{"compound": "Fe4PbSr6O10Cl6", "space_group": "P4/mmm", "system": "carriers: holes", "method": "hybrid DFT (HSE06)", "remark": "without spin-orbit coupling", "smallest eigenvalue of the HSE06 hole effective mass tensor [m_e]": 0.19, "assured hole density-of-states effective mass (HSE06) [m_e]": 0.59, "HSE06 hole complexity factor": 3.1, "assured N_v*K* for holes (HSE06)": 3.1, "smallest HSE06 direct gap between the top two valence bands near the band edge [eV]": 1.56}